NH on amorphous SiO2 with 4.1 OH/nm², associative (non-dissociative) adsorption at 0.69 nm⁻² by r²SCAN+rVV10 (remark: one small patch, and a learned potential made the glass; the surface is metastable, as it has a lower form; at best metastable, as a reacted form is lower in r2SCAN+rVV10) => O-H(surf)···N hydrogen bond length (shortest, H···N) 1.95 Å, maximum change in N–H bond length upon adsorption -0.006 Å